crystal & space group & theory & result \\
\hline
K2Li2CeSe4 (potassium lithium cerium selenide) & C2/m, monoclinic & r2SCAN+rVV10 & K 3p orbital occupancy per atom 6.0; normalized first moment of the occupied K 3p projected density of states about the VBM -13.08 eV; Ce 5d orbital occupancy per atom 2.2; Ce 4f orbital occupancy per atom 1.0; normalized first moment of the occupied Ce 4f projected density of states about the VBM -0.54 eV; Se 4p orbital occupancy per atom 4.9 \\
ordered Sr0.5Ca1.5Sn & Pmc21, orthorhombic & r2SCAN meta-GGA & EFG V_zz (Sr) 3.03 ×10²¹ V/m²; strontium electric field gradient (EFG) asymmetry parameter 0.38; abs(C_Q) for Sr 22.4 MHz; highest ν_NQR(Sr) 3.68 MHz \\